Calculated properties

1. Li5CuSb2S8 (P1, #1): DFT (r2SCAN) (remark: doubtful: it includes the strain energy of another functional's geometry) energy of mixing from Cu3SbS4 and Li3SbS4 in the Pmn21 structure 1.852 meV/atom
2. LiCu2SbS4 (Pc, #7): DFT (PBEsol) energy of mixing from Cu3SbS4 and Li3SbS4 in the Pmn21 structure 4.086 meV/atom